Within r²SCAN, monoclinic TlScZrS6 [C2/m] is found to have a magnetic moment of 0.00 μB/atom.
Within PBE, monoclinic molybdenum disulfide [Pm] is found to have a magnetic moment of 0.00 μB/atom.
Cu3MnFeS4 [F-43m] was studied in r²SCAN, where its magnetic moment equals 0.00 μB/atom.
orthorhombic manganese(II) oxide [Pmn2_1] was studied in r²SCAN, where its magnetic moment equals 0.00 μB/atom.
CoCrF6 [P-1] was studied in r²SCAN+U, where its magnetic moment equals 0.12 μB/atom.
Within r²SCAN, tetragonal InAl3As4 [I-42m] is found to have a magnetic moment of 0.00 μB/atom.
tetragonal Sc2Ni2SnTe [P-4m2] was studied in PBE, where its magnetic moment equals 0.00 μB/atom.
Within r²SCAN+rVV10, trigonal Ca2CdS3 [P-3m1] is found to have a magnetic moment of 0.00 μB/atom.
Within PBEsol, tetragonal Y2MnFe2Si5 [P4/mnc] is found to have a magnetic moment of 0.11 μB/atom.
Ni6Fe3Si3O16 [C2] was studied in HSE06, where its magnetic moment equals 0.57 μB/atom.
Within r²SCAN, orthorhombic YCoNi4Si3 [Cmcm] is found to have a magnetic moment of 0.00 μB/atom.
Within r²SCAN, orthorhombic Na2NpO4 [Cmmm] is found to have a magnetic moment of 0.00 μB/atom.
trigonal LaCeNi2P2 [P-3m1] was studied in r²SCAN, where its magnetic moment equals 0.15 μB/atom.
Within r²SCAN, AgCuO2 [P21/c] is found to have a magnetic moment of 0.00 μB/atom.
Within r²SCAN, monoclinic Ca2VN3 [C2/c] is found to have a magnetic moment of 0.00 μB/atom.
Within PBEsol, trigonal osmium dioxide [P-31m] is found to have a magnetic moment of 0.00 μB/atom.
Within r²SCAN, trigonal Ba2BeH6 [P3m1] is found to have a magnetic moment of 0.00 μB/atom.
Within PBE, tetragonal YMn2Co2 [I4/mmm] is found to have a magnetic moment of 0.00 μB/atom.
Li2HgS2 [I4/mmm] was studied in r²SCAN, where its magnetic moment equals 0.00 μB/atom.
Within PBE, tetragonal Th6IrIn2 [I4/m] is found to have a magnetic moment of 0.00 μB/atom.
Within r²SCAN+rVV10, Th2ScH6 [Immm] is found to have a magnetic moment of 0.00 μB/atom.
Within r²SCAN+U, orthorhombic manganese selenate [Cmcm] is found to have a magnetic moment of 0.00 μB/atom.
SiAs2 [P-31m] was studied in r²SCAN+rVV10, where its magnetic moment equals 0.00 μB/atom.
Within HSEsol, Cs2AgBiBr6 [Fm-3m] is found to have a magnetic moment of 0.00 μB/atom.
Within r²SCAN, SrCrO2 [Cmcm] is found to have a magnetic moment of 0.00 μB/atom.
orthorhombic Tl2Pt3S4 [Immm] was studied in r²SCAN+rVV10, where its magnetic moment equals 0.00 μB/atom.
triclinic Rb2NiO3 [P-1] was studied in r²SCAN+U, where its magnetic moment equals 0.00 μB/atom.
Within r²SCAN, ilmenite-type magnesium metastannate [R-3] is found to have a magnetic moment of 0.00 μB/atom.
Within r²SCAN, trigonal Y3Mg2N4Cl [P3m1] is found to have a magnetic moment of 0.00 μB/atom.
Within r²SCAN+D4, (S4)(BBr4)2 [P-1] is found to have a magnetic moment of 0.00 μB/atom.
Li2TiS3 [Immm] was studied in r²SCAN, where its magnetic moment equals 0.00 μB/atom.
monoclinic Cs3HoTe3 [C2/m] was studied in PBE (remark: 4f moments left out), where its magnetic moment equals 0.00 μB/atom.